Q: What does optB88-vdW give for Ti2Rh2AsP (space group P-4m2)?
A: The minimum optical phonon frequency ω_min at the Γ point (imaginary modes negative) is 134.9 cm-1.